First-principles data

W3VS6Se2 (No. 156), at 1 GPa
functional: rVV10
density of states within about 0.4 eV of the Fermi energy: 0.145 states/eV per atom
spin polarization near the Fermi level: -27.16 %
maximum spin magnetic moment on a single atom: 0.705 Bohr magnetons

tungsten titanium oxide (WTiO4) (No. 109), +2.4% equibiaxial strain in (001), other strain components zero
functional: r2SCAN
remark: doubtful: the average over energy may be far from the value at the Fermi level itself, and can even change the other way
density of states within about 0.4 eV of the Fermi energy: 0.516 states/eV per atom

UAuSb2 (P4/nmm), +2% biaxial strain in the (001) plane
functional: PBEsol
density of states within about 0.4 eV of the Fermi energy: 1.702 states/eV per atom
strain energy per atom: 8.523 meV/atom
average in-plane stress (tensile positive): 2.765 GPa

Ag2GeS3 (No. 8)
functional: PBEsol
density of states within about 0.4 eV of the Fermi energy: 0.400 states/eV per atom
energy relative to the Imm2 ordering: 99.73 meV/atom

Ta2Ru3CrN6 (C2/m)
functional: r2SCAN
density of states within about 0.4 eV of the Fermi energy: 0.684 states/eV per atom

CdGeP2 (No. 38)
functional: rev-vdW-DF2
density of states within about 0.4 eV of the Fermi energy: 0.249 states/eV per atom

Ni8In intermetallic (No. 139), ferromagnetic
functional: PBEsol
density of states within about 0.4 eV of the Fermi energy: 1.590 states/eV per atom
spin polarization near the Fermi level: -41.24 %
maximum spin magnetic moment on a single atom: 0.436 Bohr magnetons

U4ReOsAl6 intermetallic (No. 164), ε = +4.5% along [0001], all other strain components zero
functional: PBEsol
density of states within about 0.4 eV of the Fermi energy: 1.621 states/eV per atom
spin polarization near the Fermi level: 44.74 %
maximum spin magnetic moment on a single atom: 1.885 Bohr magnetons
strain energy per atom: 24.38 meV/atom
uniaxial normal stress (compression negative): 9.438 GPa